DFT results

crystal	symmetry	case	functional	remark	result
PtGe	P2$_1$3	-	HSE06	doubtful	density of electronic states g(E) within roughly 0.2 eV on either side of the Fermi level 0.278 states/eV per atom
AlMo	Pmma	-	r²SCAN	-	density of electronic states g(E) within roughly 0.2 eV on either side of the Fermi level 0.535 states/eV per atom; mean Fermi velocity ⟨v$_F$⟩ 5.635 10⁵ m/s; free-carrier plasma energy averaged over all directions 5.917 eV; mean ρ$_0$ × λ over crystal directions 9.047 10⁻¹⁶ Ω m²
LaSrO$_4$	Cm	-	PBEsol+SOC	doubtful: a missing or small moment may come from starting with too little spin, or none	density of electronic states g(E) within roughly 0.2 eV on either side of the Fermi level 1.101 states/eV per atom
SnTi$_3$	Pm$\bar{3}$n	-	LDA	-	density of electronic states g(E) within roughly 0.2 eV on either side of the Fermi level 1.607 states/eV per atom
Ni3AuSn2	P-3m1	-	HISS	-	density of electronic states g(E) within roughly 0.2 eV on either side of the Fermi level 0.244 states/eV per atom
Hf$_2$BSe MAX phase	-	at the lattice parameters of Hf$_2$CSe	BLYP	-	density of electronic states g(E) within roughly 0.2 eV on either side of the Fermi level 0.415 states/eV per atom
Ti$_4$SiO	P2/m	-	r²SCAN	-	density of electronic states g(E) within roughly 0.2 eV on either side of the Fermi level 0.894 states/eV per atom
YGa	Cmcm	-	r2SCAN+rVV10	-	density of electronic states g(E) within roughly 0.2 eV on either side of the Fermi level 0.742 states/eV per atom
Cr3Ge	Pm-3m	-	r2SCAN+SOC	-	density of electronic states g(E) within roughly 0.2 eV on either side of the Fermi level 1.134 states/eV per atom
GaCu$_2$BaGe	I$\bar{4}$m2	-	LDA (VWN)	-	density of electronic states g(E) within roughly 0.2 eV on either side of the Fermi level 0.563 states/eV per atom
Al$_3$GaNAs$_3$	R3m	-	AM05	-	density of electronic states g(E) within roughly 0.2 eV on either side of the Fermi level 0.070 states/eV per atom
D022 TaNi3	I4/mmm	-	r2SCAN+rVV10	-	density of electronic states g(E) within roughly 0.2 eV on either side of the Fermi level 0.361 states/eV per atom; mean Fermi velocity ⟨v$_F$⟩ 4.553 10⁵ m/s
Ga$_2$Cu$_2$ZrSc	P$\bar{6}$m2	at the lattice parameters of YZrCu$_2$Ga$_2$	r2SCAN+D3(BJ)+SOC	-	density of electronic states g(E) within roughly 0.2 eV on either side of the Fermi level 0.692 states/eV per atom
WMoN2	P3m1	-	vdW-DF-cx	-	density of electronic states g(E) within roughly 0.2 eV on either side of the Fermi level 0.652 states/eV per atom; mean Fermi velocity ⟨v$_F$⟩ 3.702 10⁵ m/s
Ag$_4$CuRh	Pmmm	-	optB86b-vdW	-	density of electronic states g(E) within roughly 0.2 eV on either side of the Fermi level 0.607 states/eV per atom; spin polarization P close to the Fermi level -21.74 %; highest spin moment of any atom 0.363 Bohr magnetons
AgNi$_3$Co$_2$	P4/mmm	+1.5% (001) biaxial strain	r²SCAN	-	density of electronic states g(E) within roughly 0.2 eV on either side of the Fermi level 0.827 states/eV per atom; spin polarization P close to the Fermi level -67.89 %; highest spin moment of any atom 2.061 Bohr magnetons; total energy per atom referenced to zero strain 3.434 meV/atom; avg. in-plane stress (+ = tension) 2.995 GPa
Zn$_2$YSi	Amm2	-	PBEsol	-	density of electronic states g(E) within roughly 0.2 eV on either side of the Fermi level 0.316 states/eV per atom
rocksalt InP	-	+1% (110) biaxial strain	vdW-DF-C09	-	density of electronic states g(E) within roughly 0.2 eV on either side of the Fermi level 0.565 states/eV per atom; mean Fermi velocity ⟨v$_F$⟩ 7.287 10⁵ m/s; total energy per atom referenced to zero strain 2.000 meV/atom; avg. in-plane stress (+ = tension) 1.484 GPa
Cd4SSe2Te	R3m	-	r²SCAN	-	density of electronic states g(E) within roughly 0.2 eV on either side of the Fermi level 0.134 states/eV per atom
MoTiC	R$\bar{3}$m	at the lattice parameters of TiNbC	PBEsol	-	density of electronic states g(E) within roughly 0.2 eV on either side of the Fermi level 0.909 states/eV per atom; free-carrier plasma energy averaged over all directions 2.987 eV; ω$_p$ (basal plane) 3.310 eV; bare c-axis plasma frequency ω$_p$,c 2.206 eV; mean ρ$_0$ × λ over crystal directions 13.40 10⁻¹⁶ Ω m²; ρλ perpendicular to the c-axis 11.32 10⁻¹⁶ Ω m²
PdIn	Pm-3m	+0.8% uniaxial strain along [110]	PBEsol	-	density of electronic states g(E) within roughly 0.2 eV on either side of the Fermi level 0.347 states/eV per atom; mean Fermi velocity ⟨v$_F$⟩ 10.03 10⁵ m/s; total energy per atom referenced to zero strain 0.218 meV/atom; applied uniaxial stress (σ > 0 for tension) 0.740 GPa
GaNiMo	P$\bar{6}$2m	-	HSE03	-	density of electronic states g(E) within roughly 0.2 eV on either side of the Fermi level 0.935 states/eV per atom
Rh$_2$Ba$_2$Si$_3$Ge$_3$	C2	under uniaxial strain of -1.5% in the [001] direction	PBEsol	-	density of electronic states g(E) within roughly 0.2 eV on either side of the Fermi level 0.411 states/eV per atom; total energy per atom referenced to zero strain 1.791 meV/atom; applied uniaxial stress (σ > 0 for tension) -1.895 GPa
Al$_2$ZnW	I$\bar{4}$m2	-1% (001) biaxial strain	WC+SOC	-	density of electronic states g(E) within roughly 0.2 eV on either side of the Fermi level 0.136 states/eV per atom
rock-salt HfN	Fm-3m	+1.2% uniaxial strain along [111]	PBEsol+SOC	-	density of electronic states g(E) within roughly 0.2 eV on either side of the Fermi level 0.295 states/eV per atom; mean Fermi velocity ⟨v$_F$⟩ 10.86 10⁵ m/s; total energy per atom referenced to zero strain 1.714 meV/atom; applied uniaxial stress (σ > 0 for tension) 3.927 GPa
Al$_2$RhPt	I$\bar{4}$m2	-	r²SCAN	-	density of electronic states g(E) within roughly 0.2 eV on either side of the Fermi level 0.391 states/eV per atom; mean Fermi velocity ⟨v$_F$⟩ 6.038 10⁵ m/s; free-carrier plasma energy averaged over all directions 5.551 eV; ω$_p$ (basal plane) 5.931 eV; bare c-axis plasma frequency ω$_p$,c 4.697 eV; mean ρ$_0$ × λ over crystal directions 10.86 10⁻¹⁶ Ω m²
Al$_2$ZnCuAu$_2$Hf$_2$	P$\bar{4}$m2	-	LDA	-	density of electronic states g(E) within roughly 0.2 eV on either side of the Fermi level 0.351 states/eV per atom
AgPdGa	P-6m2	-	r²SCAN	-	density of electronic states g(E) within roughly 0.2 eV on either side of the Fermi level 0.317 states/eV per atom; mean Fermi velocity ⟨v$_F$⟩ 9.707 10⁵ m/s; free-carrier plasma energy averaged over all directions 7.630 eV; ω$_p$ (basal plane) 8.260 eV; bare c-axis plasma frequency ω$_p$,c 6.183 eV; mean ρ$_0$ × λ over crystal directions 9.334 10⁻¹⁶ Ω m²
ZnSiAs$_2$	R3m	-2% (11$\bar{2}$0) biaxial strain	SCAN	-	density of electronic states g(E) within roughly 0.2 eV on either side of the Fermi level 0.105 states/eV per atom
Hf$_2$CSn MAX phase	-	under +2.25% shear between [1$\bar{1}$00] and [0001]	HSE06	-	density of electronic states g(E) within roughly 0.2 eV on either side of the Fermi level 0.287 states/eV per atom; total energy per atom referenced to zero strain 2.942 meV/atom; shear stress component 2.398 GPa
MoW$_2$Nb$_3$	P2/m	under uniaxial strain of +2.25% in the [001] direction	r²SCAN	-	density of electronic states g(E) within roughly 0.2 eV on either side of the Fermi level 0.632 states/eV per atom; total energy per atom referenced to zero strain 5.068 meV/atom; applied uniaxial stress (σ > 0 for tension) 3.945 GPa
Ni$_3$PdSi$_4$	Amm2	(100)-plane biaxial strain: +2%, cell clamped out of plane	HSE12s	-	density of electronic states g(E) within roughly 0.2 eV on either side of the Fermi level 0.202 states/eV per atom